crystal; space group; system; theory; result
BiNaSe2; R3m, no. 160; (11-20) facet, 7.4 Å film; HSE06@PBE; calculated E_gap 2.16 eV
In2YN3; P-3m1, no. 164; -; PET-MAD-S 1.6 (machine-learned potential); V/N 13.2 Å3/atom
rock salt LiH; -; (110) facet, 8.5 Å film; DFT (PBE); ionisation energy 4.41 eV
rutile GeO2; P42/mnm; (001) surface, 8.7 Å film; DFT (PBEsol); ionisation energy 7.01 eV